monoclinic CdMg3O5Zn in P2/m was studied in SevenNet-0 (machine-learned potential), where its volume equals 11 Å³/atom.

A neutral Zr antisite on the Hf site in cubic Ba2HfO6Zr in Fm-3m (40-atom cell) was studied in PBEsol, where its mean outward shift of the defect site's first shell of neighbours equals 0.011 Å and its largest shift of a host atom equals 0.011 Å.

orthorhombic AsIn5NP3(010) surface in Imm2 (6.1 Å film) was studied in LDA, where its electron affinity equals 4.9 eV.

Within PBE, tetragonal BiIn in P4/nmm is found to have a lattice constant a of 4.949 Å, a lattice constant c of 5.084 Å, a density of 8.638 g/cm³, a mean distance to the nearest neighbour of 3.147 Å and a shortest distance between two atoms of 3.147 Å. In the lab, it shows a = 5.015, c = 4.781 Å.

Cu substituting for Zn in rock-salt ZnO in Fm-3m (1 in 16) was studied in HSE06, where its calculated widest gap near the Fermi level equals 2.404 eV, its calculated gap between filled and empty levels equals 2.404 eV, its net spin moment of the cell equals 1 μB and its largest spin moment on one atom equals 0.728 μB. In the lab, ZnO (phase not stated) shows a band gap of 3.4 eV (intrinsic, undoped).

Within PBEsol, Nb substituting for Hf in rock-salt HfC in Fm-3m (25% Nb) (remark: doubtful) is found to have a density of states within about 0.4 eV of the Fermi level of 0.217 states/eV per atom.

tetragonal Pd4Se(001) surface in P-421c (8.5 Å film) was studied in PBE, where its density of states within about 0.2 eV of the Fermi level equals 0.716 states/eV per atom.

Within optB86b-vdW, rock-salt ZrN in Fm-3m is found to have a density of states within about 0.4 eV of the Fermi level of 0.327 states/eV per atom.

orthorhombic O4TiV(010) surface in Pmn21 (11.1 Å film) was studied in r2SCAN, where its net moment equals 0.2 μB/atom.

The neutral Cu vacancy (12-fold site) in cuprostibite (Cu2Sb) (24-atom cell) was studied in WC, where its density of states within about 0.4 eV of the Fermi level equals 0.326 states/eV per atom.

Bi substituting for Ge (site 3 of 3) in Ge3Si3N8 in Cc (1 in 6) was studied in MACE-MPA-0 (machine-learned potential), where its substitution energy equals 3.7 eV.

orthorhombic Fe3Ni4Pd2Pt3 in Pmm2 was studied in PBE, where its lattice constant a equals 3.759 Å, its lattice constant b equals 3.782 Å and its lattice constant c equals 11.19 Å.